First-principles data

ordered In0.5Ga0.5P0.5As0.5 in R3m, no. 160 was studied in r²SCAN+D3(BJ) (remark: doubtful: it includes the strain energy of another functional's geometry), where its ΔHf equals -0.4 eV atom⁻¹.